DFT results

Within r²SCAN, a Zn atom (bonded to 4 O; 3.56 Å from the defect) at an O vacancy (charge 0; the missing O was bonded to 4 Zn; nearest metals Zn at 1.4 Å, Zn at 1.7 Å, Zn at 2.1 Å, Zn at 2.5 Å and Zn at 3.6 Å) in amorphous In-Zn-O with In:Zn = 1:5 (remark: not checked against measurements; a learned potential made the glass; with the core hole its sign may differ) is found to have an initial-state Zn 1s binding energy relative to the average for zinc in the defect-free film of 0.28 eV and an initial-state contribution to the Zn 1s binding energy shift, referenced to the same atom with no defect present of 0.40 eV.